DFT results

Sc2HfTe4 in #65, (001) plane strained biaxially by +1% | DFT (PBEsol) (remark: without LO-TO splitting) | top optical phonon: 233 cm-1
Cd4BeTe5 in #160, ε = +2% along [0001], all other strain components zero | DFT (PBEsol) (remark: without LO-TO splitting) | top optical phonon: 448 cm-1
MgZn2WN4 in #121 | DFT (PBEsol) (remark: without LO-TO splitting) | top optical phonon: 884 cm-1
PF3 in #40, under an applied pressure of 2 GPa | DFT-LDA (remark: without LO-TO splitting) | top optical phonon: 831 cm-1